Simulation summary

the fcc Ir(001) / 6.8 C atoms per nm² / fcc Ir(001) junction, listed from the bottom up, close-packed rows parallel
functional: r2SCAN meta-GGA
remark: an idealized interface
net Bader charge per area of the C: -1.9 e/nm²

MnP-type NiSi(010)–C–MnP-type NiSi(010) junction with 12.3 C atoms per nm², listed in order from bottom to top, close-packed rows aligned in plane
functional: r2SCAN meta-GGA
remark: an idealized interface; a lower structure may exist
net Bader charge per area of the C: -11.5 e/nm²

hcp Ru(0001) / 7.3 C atoms per nm² / CsCl-type NiAl(110) junction, layers bottom-up, 13:7 surface cells, max. strain 1.1%, close-packed directions parallel
functional: r2SCAN meta-GGA
remark: an idealized interface; a lower structure may exist
net Bader charge per area of the C: -6.7 e/nm²

contact between two (110) faces of MoSi2 in the C11b structure separated by 7.1 carbon atoms per square nanometre, listed in order from bottom to top, close-packed rows aligned in plane
functional: r2SCAN meta-GGA
remark: an idealized interface; a lower structure may exist
net Bader charge per area of the C: -7.8 e/nm²